First-principles data

monoclinic PtPdSe$_4$ (space group C2/m) (+1.5% biaxial (100) strain at constant perpendicular cell length) was studied in rVV10, where its average DOS within approximately ±0.2 eV of the Fermi level equals 0.373 states/eV per atom, its ΔE vs. the undeformed cell equals 5.635 meV atom⁻¹ and its average in-plane stress (tensile positive) equals 2.752 GPa. HfRe (space group Pm-3m) was studied in DFT-LDA, where its average DOS within approximately ±0.2 eV of the Fermi level equals 0.716 states/eV per atom, its mean Fermi velocity ⟨v$_F$⟩ equals 6.913 10⁵ m/s, its Drude plasma energy ħω_p averaged over directions equals 7.670 eV and its direction-averaged ρλ equals 6.971 10⁻¹⁶ Ω m². rhombohedral Sc$_2$GeS (space group R$\bar{3}$m) (at the lattice parameters of Sc$_2$SiS) was studied in GGA-PBEsol, where its average DOS within approximately ±0.2 eV of the Fermi level equals 0.357 states/eV per atom and its mean Fermi velocity ⟨v$_F$⟩ equals 4.006 10⁵ m/s. cubic Ir$_7$Zn (space group Fm$\bar{3}$m) was studied in r²SCAN (remark: doubtful), where its average DOS within approximately ±0.2 eV of the Fermi level equals 0.690 states/eV per atom. monoclinic NaAgAsCl$_6$ (space group C2) was studied in r2SCAN+SOC (remark: doubtful: the average over energy may be far from the value at the Fermi level itself, and can even change the other way), where its average DOS within approximately ±0.2 eV of the Fermi level equals 0.555 states/eV per atom. Within r²SCAN, hexagonal ZrMoN$_2$ (space group P$\bar{6}$m2) is found to have an average DOS within approximately ±0.2 eV of the Fermi level of 0.483 states/eV per atom and a mean Fermi velocity ⟨v$_F$⟩ of 2.646 10⁵ m/s. rhombohedral EuOF (space group R$\bar{3}$m) was studied in LDA (VWN), where its average DOS within approximately ±0.2 eV of the Fermi level equals 1.703 states/eV per atom, its spin polarization near the Fermi level equals 100 % and its largest single-site spin moment (m$_{max}$) equals 6.091 Bohr magnetons. cubic Hf$_2$CuIr (space group Fm$\bar{3}$m) was studied in GGA-PBEsol, where its average DOS within approximately ±0.2 eV of the Fermi level equals 0.697 states/eV per atom, its G$_{Hill}$ equals 49.16 GPa, its Hill Young's modulus E$_H$ equals 135.4 GPa, its elastic stiffness constant C$_{11}$ equals 231.2 GPa, its elastic stiffness constant C$_{12}$ equals 160.5 GPa and its elastic stiffness constant C$_{44}$ equals 61.31 GPa. tetragonal MgSc$_2$Pd$_3$ (space group P4/mmm) (under 2.5 GPa pressure) was studied in MS-PBEl (remark: doubtful), where its average DOS within approximately ±0.2 eV of the Fermi level equals 0.461 states/eV per atom. Within PBEsol+SOC, rhombohedral In$_2$NAs (space group R3m) is found to have an average DOS within approximately ±0.2 eV of the Fermi level of 0.170 states/eV per atom and a mean Fermi velocity ⟨v$_F$⟩ of 3.657 10⁵ m/s. Within DFT-LDA, tetragonal ScSbSe (space group I4/mmm) (at the lattice parameters of ScAsSe) (remark: doubtful: the k-mesh, or the interpolation on it, may be too coarse) is found to have an average DOS within approximately ±0.2 eV of the Fermi level of 0.091 states/eV per atom. Within HSE, tetragonal Ni$_3$FeAl$_4$ (space group P4/mmm) is found to have an average DOS within approximately ±0.2 eV of the Fermi level of 0.380 states/eV per atom. Within r²SCAN, HfNbV2C4 (space group Cmmm) is found to have an average DOS within approximately ±0.2 eV of the Fermi level of 0.503 states/eV per atom. hexagonal Ru$_7$Pt (space group P$\bar{6}$m2) was studied in r2SCAN+SOC, where its average DOS within approximately ±0.2 eV of the Fermi level equals 0.835 states/eV per atom. Within DFT-LDA, Ba2Pd3Ga (space group Pmm2) (on the lattice of Ba2Au3Ga) is found to have an average DOS within approximately ±0.2 eV of the Fermi level of 0.466 states/eV per atom. orthorhombic NbWAl (space group Imma) was studied in r²SCAN, where its average DOS within approximately ±0.2 eV of the Fermi level equals 0.614 states/eV per atom.